First-principles data

According to revTPSS, Y6Al2N in Fm-3m, cubic (remark: doubtful: the average over energy may be far from the value at the Fermi level itself, and can even change the other way) has an electronic DOS in a window of about ±0.2 eV centered on the Fermi energy of 0.753 states/eV per atom. According to hybrid DFT (HSE06), PbGeSi4 in P3m1, trigonal (remark: doubtful: it includes the strain energy of another functional's geometry) has a ΔH_f of 0.24 eV/atom.